Simulation summary

When AlGaN2 (space group Pmc21) is calculated with LDA (remark: doubtful: it includes the strain energy of another functional's geometry), the ΔE_mix vs. P63mc AlN and P63mc GaN is 2.762 meV per atom.

We ran HSE06 on ordered Al₀.₇₅Ga₀.₂₅N (space group Cm) (remark: doubtful: it includes the strain energy of another functional's geometry) and found that its ΔE_mix vs. P63mc AlN and P63mc GaN is 5.056 meV per atom.